First-principles data

| formula | system | method | remark | result |
|---|---|---|---|---|
| cluster of 5 Bi atoms on a MoTe2 monolayer | lowest-energy isomer identified, without surface reaction | PBEsol | the same calculation in r2SCAN+rVV10 missed its lab check | binding energy per atom against isolated adatoms (positive if bound) 1.93 eV; energy to detach one atom as an isolated adatom 1.55 eV; binding energy per atom against free atoms (positive if bound) 2.39 eV; energy to split into adsorbed clusters of 3 and 2 atoms 2.37 eV |
| Pt_6/β-Si3N4(10-10) with surface NH2 and NH densities of 4.5 and 4.5 nm⁻², respectively | lowest-energy isomer identified, without surface reaction | rev-vdW-DF2 | the same calculation in r2SCAN+rVV10 missed its lab check; an atom lies within the surface; a lower flat form between the capping groups may have been missed; rests on an intact structure that is metastable against reacting with the surface; the flat form isn't level | binding energy per atom against isolated adatoms (positive if bound) 1.51 eV |
| ZnO(10-10)-supported Rh_5 (clean surface, wurtzite phase) | lowest-energy isomer identified, without surface reaction | PBEsol | the same calculation in r2SCAN+rVV10 missed its lab check; the intact adatom is only metastable; the flat form isn't level | binding energy per atom against isolated adatoms (positive if bound) 1.76 eV; energy to detach one atom as an isolated adatom 2.59 eV |
| Au_5 on ML 1T-PtSe2 | lowest-energy isomer identified, without surface reaction | r²SCAN+rVV10 | this method missed its lab check; the flat form isn't level | binding energy per atom against isolated adatoms (positive if bound) 0.94 eV; energy to detach one atom as an isolated adatom 1.36 eV; energy per atom relative to the bulk metal 1.32 eV; binding energy per atom against free atoms (positive if bound) 2.50 eV; energy to split into adsorbed clusters of 3 and 2 atoms 1.57 eV |